Simulation summary

compound	symmetry	theory	formation energy [eV/atom]
tantalum cobalt germanide (TaCo<sub>4</sub>Ge<sub>4</sub>)	P6<sub>3</sub>mc	DFT (r2SCAN)	-0.10
indium silicide (In<sub>5</sub>Si<sub>2</sub>)	P-3m1	DFT (r2SCAN)	0.07
Ag2Zn3O4	P1	DFT (r2SCAN)	-1.06
Ti8Co2CuC8	I4/mmm	DFT (r2SCAN)	-0.76
TiGeNbTe<sub>4</sub>	P1	r2SCAN+rVV10	-0.59
zinc aluminum tin oxide (ZnAl<sub>2</sub>SnO<sub>6</sub>)	Cm	r2SCAN+rVV10	-2.59
lanthanum vanadium germanide (La<sub>2</sub>V<sub>2</sub>Ge<sub>3</sub>)	Cmcm	DFT (r2SCAN)	-0.60
copper silicide (Cu<sub>5</sub>Si<sub>3</sub>)	C2/m	DFT (r2SCAN)	-0.01